{"formula": "cubic BN", "case": "+3.6% uniaxial strain parallel to [001]", "xc": "GGA-PBEsol", "energy relative to the unstrained cell [meV/atom]": 16.43, "uniaxial stress, positive in tension [GPa]": 26.18}
{"formula": "Sc2AlF9", "sg": "P-3m1", "case": "(0001) plane strained biaxially by -2.4%", "xc": "DFT-LDA", "energy relative to the unstrained cell [meV/atom]": 6.031, "mean in-plane stress, positive in tension [GPa]": -2.832}
{"formula": "Mg2CdO3", "sg": "P-3m1", "case": "(10-10) plane strained biaxially by -0.8%", "xc": "GGA-PBEsol", "energy relative to the unstrained cell [meV/atom]": 1.468, "mean in-plane stress, positive in tension [GPa]": -2.571}
{"formula": "PtS", "sg": "P42/mmc", "case": "(100) plane strained biaxially by -1.5%", "xc": "PET-MAD-S 1.6 (machine-learned potential)", "energy relative to the unstrained cell [meV/atom]": 7.275, "mean in-plane stress, positive in tension [GPa]": -4.362}
{"formula": "InGaAl2N4", "sg": "P-42m", "case": "-1% biaxial strain in the (001) plane", "xc": "vdW-DF", "energy relative to the unstrained cell [meV/atom]": 1.660, "mean in-plane stress, positive in tension [GPa]": -2.135}
{"formula": "MoPt2-type VNi2", "case": "+2% uniaxial strain parallel to [001]", "xc": "PET-OMAD-S (machine-learned potential)", "energy relative to the unstrained cell [meV/atom]": 3.844, "uniaxial stress, positive in tension [GPa]": 5.394}
{"formula": "Ba3SrO4", "sg": "Pm-3m", "case": "under +3% shear between [110] and [001]", "xc": "r2SCAN meta-GGA", "energy relative to the unstrained cell [meV/atom]": 2.178, "shear stress [GPa]": 1.143}
{"formula": "Ba2Y2O5", "sg": "C2/m", "case": "-4.5% uniaxial strain along [100]", "xc": "r2SCAN meta-GGA", "energy relative to the unstrained cell [meV/atom]": 13.57, "uniaxial stress, positive in tension [GPa]": -5.526}
{"formula": "hexagonal CdTe", "case": "-0.5% uniaxial strain parallel to [0001]", "xc": "optB88-vdW", "energy relative to the unstrained cell [meV/atom]": 0.223, "uniaxial stress, positive in tension [GPa]": -0.238}
{"formula": "AgNCO", "sg": "P21/m", "case": "+2% biaxial strain in the (001) plane", "xc": "rVV10", "energy relative to the unstrained cell [meV/atom]": 0.865, "mean in-plane stress, positive in tension [GPa]": 0.443}
{"formula": "C", "sg": "Fd-3m", "case": "+1.2% uniaxial strain parallel to [111]", "xc": "DFT-LDA", "energy relative to the unstrained cell [meV/atom]": 2.893, "uniaxial stress, positive in tension [GPa]": 14.41}
{"formula": "In4AlP4As", "sg": "Imm2", "case": "+3% biaxial strain in (010), no Poisson relaxation", "xc": "r2SCAN meta-GGA", "energy relative to the unstrained cell [meV/atom]": 22.11, "mean in-plane stress, positive in tension [GPa]": 4.406}
{"formula": "Zn2SeTe", "sg": "P-4m2", "case": "+0.5% uniaxial strain parallel to [001]", "xc": "GGA-PBEsol", "energy relative to the unstrained cell [meV/atom]": 0.029, "uniaxial stress, positive in tension [GPa]": 0.225}
{"formula": "GaAl3N4", "sg": "P-4m2", "case": "(001) plane strained biaxially by -2.4%", "xc": "r2SCAN meta-GGA", "energy relative to the unstrained cell [meV/atom]": 12.25, "mean in-plane stress, positive in tension [GPa]": -7.737}
{"formula": "C15 TiCo2", "case": "+3% biaxial strain in (110), no Poisson relaxation", "xc": "MEAM (force field)", "energy relative to the unstrained cell [meV/atom]": 27.93, "mean in-plane stress, positive in tension [GPa]": 11.45}
{"formula": "alpha-As2Te3", "case": "(001) plane strained biaxially by +1%", "xc": "r2SCAN+D3(BJ)", "energy relative to the unstrained cell [meV/atom]": 1.045, "mean in-plane stress, positive in tension [GPa]": 0.570}